DFT results

Task: estimate the DFT-HSE06 result for ScAcO3 in R-3c.
Answer: theoretical E_gap 5.74 eV